Calculated properties

According to ensemble Monte Carlo (on r2SCAN's valleys corrected by HSE06, with an input set by hand), Ga1 In1 Se3 [Cc] (bands: hse06, direction: fastest, kelvin: 300, field: 100, length: 50, height: 1.2) (remark: with an input chosen by hand) has an electron v_avg from x = 0 to 50 nm under an applied field of 100 kV/cm of 3.06 10⁷ cm/s and an electron drift mobility in the field direction from Monte Carlo simulation of 610 cm²/Vs.
According to ensemble Monte Carlo (on r2SCAN's valleys corrected by HSE06, with an input set by hand), ordered Hg0.5Cd0.25Zn0.25Se0.25S0.75 [Cm] (bands: hse06, direction: fastest, kelvin: 300, field: 100, length: 50, deformation: 2) (remark: with an input chosen by hand) has an electron v_avg from x = 0 to 50 nm under an applied field of 100 kV/cm of 3.51 10⁷ cm/s and an electron drift mobility in the field direction from Monte Carlo simulation of 850 cm²/Vs.
At the ensemble Monte Carlo (on r2SCAN's valleys corrected by HSE06) level, Cd1 Cu2 S1 Se3 Si1 [Cm] shows an electron v_avg from x = 0 to 50 nm under an applied field of 100 kV/cm of 3.19 10⁷ cm/s and a v_drift (electrons, F = 100 kV/cm) of 0.92 10⁷ cm/s.
According to ensemble Monte Carlo (on r2SCAN's valleys corrected by HSE06, with an input set by hand), inverse spinel MgIn2S4 [Imma] (bands: hse06, direction: fastest, kelvin: 300, field: 100, length: 50, mass: 0.3) (remark: with an input chosen by hand) has an electron v_avg from x = 0 to 50 nm under an applied field of 100 kV/cm of 0.98 10⁷ cm/s and an electron drift mobility in the field direction from Monte Carlo simulation of 150 cm²/Vs.